Simulation summary

vdW-DF3-opt1 predicts that CuLaSi₂ in R3̄m has a density of states within about 0.2 eV of the Fermi energy of 0.296 states/eV per atom and a mean Fermi velocity ⟨vF⟩ of 5.023 10⁵ m/s.